Computed values

[RPBE//r2SCAN+rVV10] bulk Co crystal (space group P63/mmc), etch reaction Co(s) + 2 Hhfac(g) → Co(hfac)2(g) + H2(g) (remark: only r2SCAN+rVV10 has a lab check's verdict; another spin state is close in energy): overall reaction energy per atom removed = 0.62 eV
[ωB97M-V//r2SCAN+rVV10] (001) surface of SnF4, reaction Sn* + 4 F* + 3 Hdmae(g) → Sn vacancy + SnF(dmae)3(g) + 3 HF(g) (dmae = 2-dimethylaminoethoxide) at a top Sn atom (originally bonded to 6 F), surface area of 1.65 nm² per cell (remark: r2SCAN+rVV10 missed its lab check on which materials etch): overall reaction energy per atom removed = 3.48 eV
[ωB97M-V//r2SCAN+rVV10] fluorinated rutile SnO2(110), with 9.3 F per nm², reaction Sn* + 4 F* + Htfac(g) → Sn vacancy + SnF3(tfac)(g) + HF(g) (tfac = trifluoroacetylacetonate) at a top Sn atom (originally bonded to 5 O and 1 F), 1.29 nm² cell (remark: r2SCAN+rVV10 missed its lab check on which materials etch; sensitive to the slab's thickness): overall reaction energy per atom removed = 5.64 eV
[r2SCAN+rVV10] non-crystalline GaF3, reaction Ga* + 3 F* + 3 Zn(C2H5)2(g) → Ga vacancy + Ga(C2H5)3(g) + 3 ZnF(C2H5)(g) at a top Ga atom (originally bonded to 5 F), surface area of 1.39 nm² per cell (remark: this method missed its lab check on which materials etch; one site of one small amorphous model): overall reaction energy per atom removed = 2.35 eV
[ωB97M-V//r2SCAN+rVV10] (01-12) surface of InF3, reaction In* + 3 F* + 2 NMe3(g) → In vacancy + InF3(NMe3)2(g) at a top In atom (originally bonded to 6 F), surface area of 1.17 nm² per cell (remark: not checked against measurements): overall reaction energy per atom removed = 1.76 eV
[RPBE//r2SCAN+rVV10] bulk LaCl3 (space group P63/m), etch reaction LaCl3(s) + 3 HCOOH(g) → La(HCOO)3(g) + 3 HCl(g) (remark: only r2SCAN+rVV10 has a lab check's verdict): overall reaction energy per atom removed = 1.46 eV
[rev-vdW-DF2//r2SCAN+rVV10] bulk Ni crystal (space group Fm-3m), etch reaction Ni(s) + HCOOH(g) → Ni(HCOO)(g) + 0.5 H2(g) (remark: only r2SCAN+rVV10 has a lab check's verdict): overall reaction energy per atom removed = 3.37 eV
[RPBE//r2SCAN+rVV10] fluorinated alpha-Al2O3(0001), 10.2 F/nm², reaction Al* + 3 F* + HCl(g) → Al vacancy + AlF2Cl(g) + HF(g) at a top Al atom (originally bonded to 3 F and 3 O), reconstructed surface, 1.37 nm² cell (remark: r2SCAN+rVV10 missed its lab check on which materials etch; the surface has many rebuilt forms, and lower ones may exist): overall reaction energy per atom removed = 2.97 eV
[ωB97M-V//r2SCAN+rVV10] α-AlF3(01-12) with one added AlF3 unit, reaction Al* + 3 F* + Htfac(g) → AlF2(tfac)(g) + HF(g) (tfac = trifluoroacetylacetonate) at the added Al atom (originally bonded to 5 F), 1.92 nm² cell (remark: r2SCAN+rVV10 missed its lab check on which materials etch): overall reaction energy per atom removed = 2.26 eV
[HSE06-D3(BJ)//r2SCAN+rVV10] bulk MgO (space group Fm-3m), etch reaction MgO(s) + 2 HCl(g) + THF(g) → MgCl2(THF)(g) + H2O(g) (remark: only r2SCAN+rVV10 has a lab check's verdict): overall reaction energy per atom removed = 0.33 eV
[HSE06-D3(BJ)//r2SCAN+rVV10] fluorinated bixbyite In2O3(111) with 3.4 F/nm², reaction In* + 3 F* + 3 Htfac(g) → In vacancy + In(tfac)3(g) + 3 HF(g) (tfac = trifluoroacetylacetonate) at a top In atom (originally bonded to 3 O and 3 F), surface area of 1.78 nm² per cell (remark: r2SCAN+rVV10 missed its lab check on which materials etch): overall reaction energy per atom removed = 4.45 eV
[RPBE//r2SCAN+rVV10] (111) face of β-PbF2, reaction Pb* + 2 F* + C2H6(g) → Pb vacancy + PbF(C2H5)(g) + HF(g) at a top Pb atom (originally bonded to 7 F), surface area of 1.35 nm² per cell (remark: r2SCAN+rVV10 missed its lab check on which materials etch; may include a rearrangement of the surface; the vacancy's form may be peculiar to r2SCAN+rVV10): overall reaction energy per atom removed = 4.60 eV
[RPBE//r2SCAN+rVV10] six-coordinated surface site of ScF3(100), reaction Sc* + 3 F* + 2 HNMe2(g) → Sc vacancy + ScF(NMe2)2(g) + 2 HF(g) at a top Sc atom (originally bonded to 6 F), surface area of 1.62 nm² per cell (remark: r2SCAN+rVV10 missed its lab check on which materials etch; includes a rearrangement of the surface; the vacancy's form may be peculiar to r2SCAN+rVV10): overall reaction energy per atom removed = 6.86 eV
[r2SCAN+rVV10] bulk Fe crystal (space group Im-3m), etch reaction Fe(s) + 2 HCl(g) + 2 pyridine(g) → FeCl2(py)2(g) + H2(g) (py = pyridine): overall reaction energy per atom removed = -2.05 eV
[r2SCAN+rVV10] MgCl2(10-14), reaction Mg* + 2 Cl* + 2 PF3(g) → Mg vacancy + MgCl2(PF3)2(g) at a top Mg atom (originally bonded to 5 Cl), 1.56 nm² cell (remark: not checked against measurements): overall reaction energy per atom removed = 2.62 eV
[rev-vdW-DF2//r2SCAN+rVV10] HfF4 bulk (space group C2/c), etch reaction HfF4(s) + 2 Hdmae(g) → HfF2(dmae)2(g) + 2 HF(g) (dmae = 2-dimethylaminoethoxide) (remark: only r2SCAN+rVV10 has a lab check's verdict): overall reaction energy per atom removed = 1.77 eV